When a Ga atom (bonded to 4 O; 3.47 Å from the defect) at interstitial H (charge -1; as H on metal; nearest metals Ga at 1.6 Å, Ga at 2.9 Å, In at 3.4 Å, In at 3.4 Å and Ga at 3.5 Å) in amorphous indium-gallium oxide (1:5 In:Ga) is calculated with DFT-r2SCAN (remark: such values missed their lab check; a learned potential made the glass; usually not the lowest form at this charge), the quadrupole coupling C_Q of ⁷¹Ga is -16.2 MHz and the field-gradient asymmetry η is 0.75.